First-principles data

compound, space group, case, method, remark, result
GeH₂F-SiH₃ dissolved in water, -, "bond at the dash intact, prior to any attack", ωB97M-V/SMD//B3LYP-D4, -, Wiberg bond index of the Ge–Si bond to the leaving group 0.97; IAO atomic charge at the Ge centre 0.73 e; leaving Si atom charge (IAO) 0.43 e; HOMO eigenvalue -10.237 eV; ε_LUMO (orbital may be diffuse) 0.957 eV
gaseous ZrCl2(NEtMe), -, name: dichloro(ethylmethylamido)zirconium, binary-encounter-Bethe (BEB) theory on G0W0 levels//ωB97X-D3(BJ), not checked against measurements, total cross section for ionization by electron impact at 50 eV 22.2 Å²; total cross section for ionization by electron impact at 70 eV 23.1 Å²; total cross section for ionization by electron impact at 100 eV 22.2 Å²; total cross section for ionization by electron impact at 200 eV 17.3 Å²; total cross section for ionization by electron impact at 500 eV 10.0 Å²; total cross section for ionization by electron impact at 1000 eV 6.04 Å²
"SiO₂(101) (α-cristobalite, single SiOH: 4.9 nm⁻²)", -, "O atom (in C4H12NO3Si; bonded to 2 O; accepting an H bond from O) of the adsorbed product of the step O-SiH2(NEt2)* + O3 → O-SiH2(NEtCHMe-OOOH)* (earlier: SiH2(NEt2)2 binds at O-H and loses NEt2 as HNEt2), adsorbed at a surface density of 0.61 × 10¹⁴ per cm²", r2SCAN ΔSCF on r2SCAN+rVV10 geometries, "its lab check passed, but had no case like this; the product may have lower forms; less sure, as electrons probably drifted into a level that the hole pulls down", "O 1s BE (vs. E_vac of the adsorbate-free surface, one-point calibration to experiment) 540.62 eV; O 1s BE shift from the substrate signal 2.65 eV; final-state contribution to the O 1s core-level shift relative to the substrate peak -0.73 eV"
"OH-terminated m-HfO₂(1̄11) (terminal OH: 2.3 nm⁻², bridging OH: 2.3 nm⁻²)", -, "I atom (bonded to Si; one of 2 alike) of intact adsorbed SiI4, adsorbed at a surface density of 0.76 × 10¹⁴ per cm²", r2SCAN ΔSCF on r2SCAN+rVV10 geometries, "its lab check passed, but had no case like this; partly dissociated, with a bond stretched by over 18%; at best metastable, as a reacted form is lower", "I 3d5/2 BE (vs. E_vac of the adsorbate-free surface, one-point calibration to experiment) 624.90 eV"
InP, "P6₃mc, #186", wurtzite, r2SCAN, -, net Bader charge of In on the site with 4 P nearest neighbors 0.97 e; net Bader charge of P on the site with 4 In nearest neighbors -0.97 e
amorphous gallium-zinc oxide (1:1 Ga:Zn), -, "O atom (neighbours Ga at 1.82 Å (which has 4 O), Zn at 1.89 Å (3 O), Ga at 1.91 Å (4 O); 2.81 Å from the defect) at an O vacancy (charge 0; the missing O was bonded to 2 Ga and 1 Zn; nearest metals Zn at 1.4 Å, Ga at 1.7 Å, Ga at 3.0 Å, Ga at 3.1 Å and Ga at 3.4 Å)", HSE06 on r2SCAN geometries, such values missed their lab check; a learned potential made the glass, C_Q (e²qQ/h) of ¹⁷O 5.29 MHz; EFG asymmetry parameter η 0.02
WN(0001)/w-Al₀.₈₆B₀.₁₄N(0001)/WN(0001) junction in short circuit with N termination of both electrodes, -, "8 cation monolayers, alloy ordered with zigzag chains of the minor cation, misfit taken up by straining the NiAs-type WN, atomically abrupt interfaces, no domain walls", RPBE on r2SCAN+rVV10 geometries, not checked against measurements; the electrode is strained by up to 5.5%; an electrode reconstructed, normal component of the electric field within the film (negative if directed against the polarisation) 2.7 MV/cm
uncoated MgO(100) substrate, -, "ordered monolayer of the thiol C12H26S (R-SH → RS* + H*, R = dodecyl, H* on a surface anion), molecular coverage 4.55 nm⁻², 2 per periodic cell", optB88-vdW on rev-vdW-DF2 geometries, "not checked against measurements; protons moved, so the layer isn't quite the equation's product", energy change per molecule on reaction of the gas with the uncoated surface (negative if energy is released) -1.93 eV
amorphous indium-gallium oxide (3:1 In:Ga), -, "O atom (bonded to 2 In and 1 Ga; 3.47 Å from the defect) at an O vacancy holding one H (charge -1; as H on metal; the missing O was bonded to 4 In; nearest metals In at 1.7 Å, In at 2.3 Å, In at 2.4 Å, In at 2.7 Å and In at 3.2 Å)", HSE06 on r2SCAN geometries, "such values missed their lab check; a learned potential made the glass; it may ionize in a larger cell; metals trap two of the electrons, and in HSE06 such forms are almost never as stable as charge +1", C_Q (e²qQ/h) of ¹⁷O 5.51 MHz
the reaction TiI4* → TiI3* + I* on Al-terminated γ-TiAl(110) precovered with 3.7 CH3CH(CH2)CH3 per nm², -, 1.37 nm² cell, harmonic transition-state theory on rev-vdW-DF2, "this method missed its lab check on clean surfaces' barriers; the surface itself rearranges; an adsorbed state may be short-lived; the layer rearranges into a higher form than its reference, and a lower one may exist; may include a further rebuilding of the surface; may be too fast, as any rise to the separated fragments isn't counted; DFT didn't follow the whole path", log10 of the forward rate coefficient in s⁻¹ at 200 °C -3.3; log10 of the forward rate coefficient in s⁻¹ at 300 °C -0.8; log10 of the forward rate coefficient in s⁻¹ at 400 °C 1.1
Ir, "Fm3̄m, #225", "randomly placed Mo atoms on Ir sites, N_defects/N_sites = 5.8/100", PBEsol, -, minimum Mo–Mo nearest-neighbor distance 2.77 Å; closest Mo···Ir contact 2.65 Å; minimum Ir–Ir nearest-neighbor distance 2.66 Å
reaction 1/2 [Al(CH3)2Cl]2(g) + 1/4 [CuCl]4(g) → Cu(s) + Al(CH3)Cl2(g) + CH3(g), -, -, optB88-vdW//rev-vdW-DF2, "this method missed its lab check, putting depositions too far uphill", "electronic energy change of the reaction, ΔE 1.30 eV; reaction free energy ΔG(T = 200 °C, pi = 1 bar for each gas) 0.30 eV; reaction free energy ΔG(T = 300 °C, pi = 1 bar for each gas) 0.12 eV; reaction free energy ΔG(T = 400 °C, pi = 1 bar for each gas) -0.06 eV"